Within GGA-PBEsol, 3-atom tin cluster on the (111) surface of iridium (lowest form found, unreacted with the surface) (remark: the same calculation in r2SCAN+rVV10 missed its lab check; the program warned about an electronic state) is found to have an E_bind per atom, free-atom reference (positive = stable) of 5.02 eV.

a 4-atom Ni cluster on monolayer 1T-PtSe2 (lowest form found, unreacted with the surface) was studied in rev-vdW-DF2 (remark: the same calculation in r2SCAN+rVV10 missed its lab check; rests on an intact structure that is metastable against reacting with the surface; the program warned about an electronic state), where its E_bind per atom, free-atom reference (positive = stable) equals 3.18 eV.

a 2-atom niobium cluster adsorbed on the α-cristobalite SiO2(101) surface bearing 2.4 trimethylsiloxy and 2.4 OH groups per nm² (lowest form found, unreacted with the surface) was studied in rev-vdW-DF2 (remark: the same calculation in r2SCAN+rVV10 missed its lab check; may include a change of the surface itself; an atom lies within the surface; rests on an intact structure that is metastable against reacting with the surface; the program warned about an electronic state; the flat form isn't level), where its E_bind per atom, free-atom reference (positive = stable) equals 3.17 eV.

the Nb cluster of 3 atoms on the hydroxylated α-Al2O3(0001) surface, with 15.3 bridging OH per nm² (lowest form found, unreacted with the surface) was studied in rev-vdW-DF2 (remark: the same calculation in r2SCAN+rVV10 missed its lab check; may include a change of the surface itself; rests on an intact structure that is metastable against reacting with the surface; the program warned about an electronic state), where its E_bind per atom, free-atom reference (positive = stable) equals 3.94 eV.

Within GGA-PBEsol, Sb2 supported on 4H-SiC(0001) with one H bonded to every surface Si atom (lowest form found, unreacted with the surface) (remark: the same calculation in r2SCAN+rVV10 missed its lab check) is found to have an E_bind per atom, free-atom reference (positive = stable) of 1.78 eV.

Within rev-vdW-DF2, Ni3 adsorbed on clean wurtzite ZnO(10-10) (lowest form found, unreacted with the surface) (remark: the same calculation in r2SCAN+rVV10 missed its lab check; rests on an intact structure that is metastable against reacting with the surface; the program warned about an electronic state) is found to have an E_bind per atom, free-atom reference (positive = stable) of 3.31 eV.

Nb_4 cluster on the bare WC(0001) surface with W as the outermost layer (lowest form found, unreacted with the surface) was studied in GGA-PBEsol (remark: the same calculation in r2SCAN+rVV10 missed its lab check; the program warned about an electronic state), where its E_bind per atom, free-atom reference (positive = stable) equals 7.05 eV.

Within GGA-PBEsol, Bi4 adsorbed on single-layer 1T-SnS2 (lowest form found, unreacted with the surface) (remark: the same calculation in r2SCAN+rVV10 missed its lab check) is found to have an E_bind per atom, free-atom reference (positive = stable) of 2.49 eV and a reaction energy for dissociation into adsorbed fragments of 2 and 2 atoms of 2.40 eV.

a 2-atom Mn cluster on Si(111), with one H on each top Si atom (lowest form found, including any reaction with the surface) was studied in HSE06+D3(BJ)//r2SCAN+rVV10 (remark: the same calculation in r2SCAN+rVV10 missed its lab check; it reacts with the surface, and a lower structure may well be missing; its magnetic state differs between methods), where its E_bind per atom, free-atom reference (positive = stable) equals 1.40 eV.

Within GGA-PBEsol, platinum cluster (n = 6) on a bare TiC(100) substrate (lowest form found, unreacted with the surface) (remark: the same calculation in r2SCAN+rVV10 missed its lab check; a larger cell may hold a lower, longer shape; the program warned about an electronic state) is found to have an E_bind per atom, free-atom reference (positive = stable) of 5.89 eV.

Within GGA-PBEsol, a 3-atom Sn cluster on bare ZrN(100) (lowest form found, unreacted with the surface) (remark: the same calculation in r2SCAN+rVV10 missed its lab check; the program warned about an electronic state) is found to have an E_bind per atom, free-atom reference (positive = stable) of 3.71 eV.

Sn_4 supported on single-layer h-BN (lowest form found, unreacted with the surface) was studied in GGA-PBEsol (remark: the same calculation in r2SCAN+rVV10 missed its lab check; the program warned about an electronic state), where its E_bind per atom, free-atom reference (positive = stable) equals 2.58 eV.